Computed values

Crystal	Space group	Method	Volumetric mass density [g cm⁻³]	Formation energy ΔE_cp relative to the most competing phases [meV per atom]	Cohesion energy [eV atom⁻¹]
PbTl₂SiTe₄	I4̄2m, #121	r2SCAN+rVV10	7.24	23	3.13